{"formula": "orthorhombic Pb₂BeS₃", "sg": "Immm", "xc": "r2SCAN", "density [g/cm³]": 6.586, "mean distance to the nearest neighbour [Å]": 2.558, "lattice constant a [Å]": 3.646, "lattice constant b [Å]": 5.796, "lattice constant c [Å]": 12.40, "mean distance from the Be site to its 6 nearest neighbours [Å]": 2.539}
{"formula": "Cu2STe", "sg": "R3m", "xc": "r2SCAN", "density [g/cm³]": 5.771, "mean distance to the nearest neighbour [Å]": 2.330, "lattice constant a [Å]": 3.800, "lattice constant c [Å]": 39.59, "mean distance from the Cu site to its 4 nearest neighbours [Å]": 2.394}
{"formula": "KAgPtF6", "sg": "P312", "xc": "r2SCAN", "density [g/cm³]": 4.773, "mean distance to the nearest neighbour [Å]": 2.082, "lattice constant a [Å]": 5.994, "lattice constant c [Å]": 5.100, "mean distance from the K site to its 6 nearest neighbours [Å]": 2.668}
{"formula": "cubic Fr₂LuAgBr₆", "sg": "Fm3̄m", "case": "-1.5% uniaxial strain along [110]", "xc": "r2SCAN", "density [g/cm³]": 5.713, "mean distance to the nearest neighbour [Å]": 2.983, "shortest distance from Ag to its first shell of neighbours [Å]": 2.847, "longest distance from Ag to its first shell of neighbours [Å]": 2.892, "mean transverse strain [%]": 0.489}
{"formula": "Li3Cu", "sg": "Pmm2", "xc": "r2SCAN", "density [g/cm³]": 2.343, "lattice constant a [Å]": 2.647, "lattice constant b [Å]": 4.523, "lattice constant c [Å]": 4.995}
{"formula": "monoclinic La₃YPd₄O₁₀", "sg": "Pm", "xc": "r2SCAN", "density [g/cm³]": 7.368, "mean distance to the nearest neighbour [Å]": 2.119, "lattice constant a [Å]": 6.619, "lattice constant b [Å]": 5.591, "lattice constant c [Å]": 6.646, "β of the conventional cell [°]": 90.29}
{"formula": "rhombohedral BiInF₆", "sg": "R3̄", "xc": "PBEsol", "density [g/cm³]": 4.929, "mean distance to the nearest neighbour [Å]": 2.105}
{"formula": "monoclinic RbNaCdO₂", "sg": "C2/m", "xc": "r2SCAN", "density [g/cm³]": 4.561, "mean distance to the nearest neighbour [Å]": 2.292, "lattice constant a [Å]": 12.12, "lattice constant b [Å]": 3.862, "lattice constant c [Å]": 8.005, "β of the conventional cell [°]": 100.8}
{"formula": "tetragonal RuNiCuAl₃", "sg": "P4mm", "xc": "r2SCAN", "density [g/cm³]": 6.628, "mean distance to the nearest neighbour [Å]": 2.525, "lattice constant a [Å]": 2.974, "lattice constant c [Å]": 8.616, "mean distance from the Ru site to its 14 nearest neighbours [Å]": 2.713}
{"formula": "monoclinic Mg₂Cd₃ZnO₆", "sg": "C2", "xc": "HSE06", "density [g/cm³]": 4.455, "mean distance to the nearest neighbour [Å]": 2.024, "lattice constant a [Å]": 8.267, "lattice constant b [Å]": 8.368, "lattice constant c [Å]": 5.898, "β of the conventional cell [°]": 91.08}
{"formula": "AuSi", "sg": "Immm", "xc": "r2SCAN", "density [g/cm³]": 10.23, "mean distance to the nearest neighbour [Å]": 2.466, "lattice constant a [Å]": 2.752, "lattice constant b [Å]": 4.131, "lattice constant c [Å]": 12.85, "mean distance from the Au site to its 11 nearest neighbours [Å]": 3.098}
{"formula": "chalcopyrite MgSiP₂", "xc": "r2SCAN", "density [g/cm³]": 2.276, "mean distance to the nearest neighbour [Å]": 2.326, "lattice constant a [Å]": 5.722, "lattice constant c [Å]": 10.19, "mean distance from the Mg site to its 4 nearest neighbours [Å]": 2.545, "experiment": "density = 2.296 g/cm³ (chalcopyrite, X-ray), a = 5.718 Å (chalcopyrite, 298 K)"}
{"formula": "trigonal Ti₆In₂N", "sg": "P3̄m1", "xc": "r2SCAN", "density [g/cm³]": 6.035, "mean distance to the nearest neighbour [Å]": 2.274, "lattice constant a [Å]": 5.932, "lattice constant c [Å]": 4.792, "mean distance from the In site to its 12 nearest neighbours [Å]": 2.966}
{"formula": "cubic Rb₃RhH₆", "sg": "Fm3̄m", "case": "-1.6% uniaxial strain along [110]", "xc": "r2SCAN", "density [g/cm³]": 3.719, "mean distance to the nearest neighbour [Å]": 2.044, "shortest distance from H to its first shell of neighbours [Å]": 1.663, "longest distance from H to its first shell of neighbours [Å]": 1.665, "mean transverse strain [%]": 0.439}
{"formula": "tetragonal NbCoRuSi₂", "sg": "I4̄m2", "xc": "r2SCAN", "density [g/cm³]": 7.447, "mean distance to the nearest neighbour [Å]": 2.399, "lattice constant a [Å]": 3.775, "lattice constant c [Å]": 9.670, "mean distance from the Ru site to its 4 nearest neighbours [Å]": 2.272}
{"formula": "MgSc2SiN4", "sg": "I-42m", "xc": "r2SCAN", "density [g/cm³]": 3.274, "mean distance to the nearest neighbour [Å]": 1.898, "lattice constant a [Å]": 4.741, "lattice constant c [Å]": 8.949, "mean distance from the Sc site to its 4 nearest neighbours [Å]": 2.086}